MnTcI₂Br₄ [No. 5] was studied in r2SCAN+U, where its energy of formation equals -0.73 eV/atom.